Formula; Case; Theory; Remark; Result
aminated monoclinic HfO₂(001) surface with 3.8 NH₂ and 3.8 OH groups per nm² (all in bridging sites); "reaction N-H* + HfCl4 → N-HfCl3* + HCl at a full inhibitor layer of butanethiol (bound by BuSH + NH2* → C4H9S* + NH3; 3.8 per nm²), less one molecule per cell,, cell footprint 1.06 nm²"; r²SCAN+rVV10; "not checked against measurements; an unconfirmed saddle; the slab has a lower form"; "apparent activation energy relative to the separated reactants 0.14 eV; activation barrier from the adsorbed state 2.24 eV; increase in TS energy caused by the inhibitor, relative to the uninhibited surface, each at its best site 1.09 eV"
clean (110) surface of tungsten; "reaction [C5H14NSi]* + Si(OH)(OtBu)3 → OH* + [C5H14NSi]Si(OtBu)3* (Si(OH)(OtBu)3 = tris(tert-butoxy)(hydroxy)silane) at a full inhibitor layer of (dimethylamino)trimethylsilane (bound by SiMe3(NMe2) → SiC5H14N* + ½ H2; 2.0 per nm²), cell footprint 1.48 nm²"; rev-vdW-DF2//r²SCAN+rVV10; "not checked against measurements; from a constrained structure, not a true saddle"; "apparent activation energy relative to the separated reactants 3.80 eV; activation barrier from the adsorbed state 4.58 eV"